Computed values

Crystal, Symmetry, Case, Functional, Electron affinity [eV]
AgTlO2, R-3m, "(11-20) surface, 5.1 Å film", r²SCAN, 4.83